DFT results

At the r2SCAN+rVV10 level, Ac₂SrTe₃S₃ in Pmmn shows a net moment of 0.00 μB per atom.
At the r2SCAN+rVV10 level, VK₃O₃S in P2₁/m shows a volume of 20.0 Å³ per atom.